Calculated properties

| compound | case | functional | remark | core-level C 1s binding-energy shift (relative to C bonded to H and 2 N in gaseous imidazole) [eV] |
|---|---|---|---|---|
| hydroxylated monoclinic ZrO2 (-111) facet with 4.5 μ-OH groups per nm² | C atom (bonded to H and 2 N) of intact adsorbed imidazole, at a coverage of 0.75/nm² | PBEsol ΔSCF on r2SCAN+rVV10 geometries | not checked against measurements | -0.45 |